First-principles data

Q: What does r2SCAN give for Hf substituting for Si near the interface of orthorhombic-phase Hf₀.₅Zr₀.₅O₂(100) on amorphous SiO₂ (interface 2, depth 1.2 Å into a-SiO₂, 4 oxygen neighbors) (remark: one site in one model; a metastable level in HSE06; its rebonding leaves an atom further out short of a bond; involves a charge at which the stack's own anions bond to each other; the same calculation in HSE06 missed its lab check)?
A: The transition level above valence band of orthorhombic Hf0.5Zr0.5O2 (+2/+1) is 0.46 eV.

Q: What does HSE06 give for an O vacancy near the o-Hf₀.₅Zr₀.₅O₂(100)/a-Al₂O₃ interface (distance to interface 2 = 1.0 Å, in a-Al₂O₃, nearest neighbors 2 × Al, 1 × Zr) (remark: one site in one model; a lower structure may be missing; this method missed its lab check)?
A: The transition level above valence band of orthorhombic Hf0.5Zr0.5O2 (+2/+1) is 3.38 eV, the transition level below conduction band of orthorhombic Hf0.5Zr0.5O2 (+2/+1) is 2.19 eV, the transition level above valence band of amorphous Al2O3 (+2/+1) is 2.94 eV and the transition level below conduction band of amorphous Al2O3 (+2/+1) is 2.49 eV.